Computed values

Within DFT-r2SCAN, the (001) facet of LaCuMgS3 (P2_1/m) (top layer S, then MgS, from the bulk band edges) is found to have an ionization potential of 5.09 eV.